Simulation summary

We ran DFT (LDA) on the (100) surface of PbSnO3 (space group C2/m) (18.8 Å film) (remark: doubtful: it includes the strain energy of another functional's geometry) and found that its γ<sub>surf</sub> is 0.46 J/m^2.
When the (010) surface plane of rubidium thallium cadmium selenide RbTlCdSe<sub>2</sub> (space group C2/m) (6.6 Å thick film) is calculated with HISS (remark: doubtful: it includes the strain energy of another functional's geometry), the γ<sub>surf</sub> is 0.30 J/m^2.
When the (11-20) surface of Zr2InN (space group R-3m) (6.5 Å film) is calculated with DFT-PBEsol, the γ<sub>surf</sub> is 1.82 J/m^2.
We ran DFT-PBEsol on the (010) surface of Ti2Ni2GeSi (space group Pmc21) (21.1 Å film) and found that its γ<sub>surf</sub> is 2.58 J/m^2.
We ran SCAN+rVV10 on the (001) surface plane of titanium niobium silicide TiNbSi<sub>4</sub> (space group C2/m) (21.5 Å thick film) (remark: doubtful: it includes the strain energy of another functional's geometry) and found that its γ<sub>surf</sub> is 1.83 J/m^2.
We ran DFT-r2SCAN on La<sub>4</sub>SbSe<sub>2</sub>S(110) (space group Imma) (15.2 Å thick film) and found that its γ<sub>surf</sub> is 0.53 J/m^2.
We ran DFT-r2SCAN on ZnSr<sub>2</sub>NAs(100) (space group P2<sub>1</sub>/m) (6.5 Å thick film) and found that its γ<sub>surf</sub> is 0.63 J/m^2.
We ran r2SCAN+SOC on the (11-20) surface of HgBiAs (space group P3m1) (4.1 Å film) (remark: doubtful: it includes the strain energy of another functional's geometry) and found that its γ<sub>surf</sub> is 0.18 J/m^2.
When the (001) surface of Hf2TiO6 (space group P42/mnm) (14.0 Å film) is calculated with MACE-MPA-0 (machine-learned potential), the γ<sub>surf</sub> is 1.99 J/m^2.
When the (11-20) surface plane of hafnium iridium germanide HfIrGe (space group P6<sub>3</sub>mc) (10.6 Å thick film) is calculated with MS-B86bl (remark: doubtful: it includes the strain energy of another functional's geometry), the γ<sub>surf</sub> is 1.49 J/m^2.
We ran DFT-r2SCAN on the (001) surface plane of bismuth indate (BiInO<sub>3</sub>) (space group Pnma) (11.2 Å thick film) and found that its γ<sub>surf</sub> is 0.85 J/m^2.
We ran DFT-r2SCAN on the (10-10) surface plane of barium lanthanum selenide BaLa<sub>2</sub>Se<sub>3</sub> (space group P-3m1) (3.8 Å thick film) and found that its γ<sub>surf</sub> is 1.02 J/m^2.
When the (100) surface plane of Ba-Au-Ga-Al compound BaAu<sub>2</sub>GaAl (space group I-4m2) (8.9 Å thick film) is calculated with r2SCAN+D3(BJ)-ATM+SOC, the γ<sub>surf</sub> is 1.02 J/m^2.
We ran rev-vdW-DF2 on the (110) surface of SrRhAuGa2 (space group P4/nmm) (8.7 Å film) (remark: doubtful: it includes the strain energy of another functional's geometry) and found that its γ<sub>surf</sub> is 1.18 J/m^2.
When the (101) surface plane of Hf-Zn compound Hf<sub>3</sub>Zn<sub>2</sub> (space group P4/mmm) (9.5 Å thick film) is calculated with DFT-PBEsol, the γ<sub>surf</sub> is 2.05 J/m^2.
We ran PET-OMAD-S (machine-learned potential) on the (11-20) surface of BaHfAu2Ga2 (space group P-6m2) (4.4 Å film) and found that its γ<sub>surf</sub> is 1.11 J/m^2.
When the (010) surface plane of lanthanum gold sulfide LaAuS<sub>2</sub> (space group C2/m) (4.6 Å thick film) is calculated with DFT-r2SCAN, the γ<sub>surf</sub> is 0.46 J/m^2.
We ran DFT-HSE06 on the (001) surface of Ti2VSi6 (space group C222) (19.4 Å film) (remark: doubtful: it includes the strain energy of another functional's geometry) and found that its γ<sub>surf</sub> is 2.10 J/m^2.
We ran PBEsol+D3 on the (010) surface plane of beryllium cadmium selenide Be<sub>2</sub>CdSe<sub>3</sub> (space group Fdd2) (17.4 Å thick film) (remark: doubtful: it includes the strain energy of another functional's geometry) and found that its γ<sub>surf</sub> is 0.75 J/m^2.
We ran DFT-r2SCAN on ordered CdS<sub>0.4</sub>Se<sub>0.4</sub>Te<sub>0.2</sub>(010) (space group Cm) (6.4 Å thick film) and found that its γ<sub>surf</sub> is 0.39 J/m^2.
We ran PET-OMAD-S (machine-learned potential) on the (010) surface plane of V-Mo compound V<sub>3</sub>Mo (space group Cmcm) (12.6 Å thick film) and found that its γ<sub>surf</sub> is 2.65 J/m^2.
We ran DFT (LDA) on the (001) surface of rock-salt YS (space group Fm-3m) (16.4 Å film) and found that its γ<sub>surf</sub> is 0.81 J/m^2.
When the (001) surface of PtAg8 (space group I4/mmm) (4.0 Å film) is calculated with DFT-r2SCAN, the γ<sub>surf</sub> is 1.13 J/m^2.
When AgTeSe<sub>4</sub>(110) (space group P2/c) (7.9 Å thick film) is calculated with OFR2 (remark: doubtful: it includes the strain energy of another functional's geometry), the γ<sub>surf</sub> is 0.10 J/m^2.